DFT results

Compound & Space group & System & Theory & Result \\
\hline
CdAg$_{2}$SiS$_{4}$ & I$\bar{4}$2m & - & r²SCAN+rVV10 & bulk modulus 68 GPa \\
Sc$_{3}$AsSe$_{2}$ & C2/c & - & linear response in r²SCAN & electron-phonon coupling λ 0.35 \\
Al$_{2}$Ca$_{3}$As$_{4}$ & C2/c & (001) slab & r²SCAN+rVV10 & surface energy 0.83 J/m2 \\
AlTi$_{3}$C$_{4}$ & Pm$\bar{3}$m & - & r2SCAN & bulk modulus 246 GPa \\
HgMgTe$_{2}$ & I$\bar{4}$2d & - & r²SCAN+rVV10 with independent particles and HSE06's gap, at long wavelengths & long-wave birefringence by independent particles 0.010; long-wave refractive index by independent particles 2.73 \\
Ba5In4Te4S7 & Imm2 & - & strained cells' stresses (r²SCAN) & longitudinal modulus, as AMSET was given it 55 GPa \\
TcCo2In4 & P4/mmm & (113) surface & r2SCAN & work function 4.14 eV \\
γ-MoC & - & - & r²SCAN+rVV10 & volume 10.3 Å³/atom \\
ZrOTe & P4/nmm & - & HSE06 & energy of formation -2.30 eV/atom \\
BiBa$_{6}$P$_{3}$ & Pmn2$_{1}$ & wavelength: 355, thickness: 2000, diameter: 50, bias: 3, gap: HSE06, bands: semilocal & HSE06, with r²SCAN's spin-orbit correction & calculated band gap in the photodiode 1.26 eV \\
TeS$_{2}$ & R$\bar{3}$m & (0001) slab & r2SCAN & surface energy 0.04 J/m2 \\
Ba2GeSe & Cmcm & - & r²SCAN+rVV10 & net moment 0.00 μB/atom \\
KTeCl$_{5}$ & Cc & - & HSE06 & calculated least direct gap 3.66 eV; calculated band gap with spin-orbit coupling 3.57 eV \\
Mo$_{2}$W$_{3}$Nb & Imma & (011) slab & r2SCAN & surface energy 3.31 J/m2 \\
Zn$_{11}$Mn$_{3}$ & Cmmm & gap: HSE06, wavelength: 365, period: 100, width: 30, height: 150 & r²SCAN, with independent particles & film's refractive index n at 365 nm 2.06; film's extinction coefficient k at 365 nm 3.63 \\
Cu$_{2}$SiSe$_{3}$ & Cc & - & r²SCAN's bands fitted to HSE06's (with spin-orbit coupling) & band gap of the bands used, in HSE06 with spin-orbit coupling 1.42 eV \\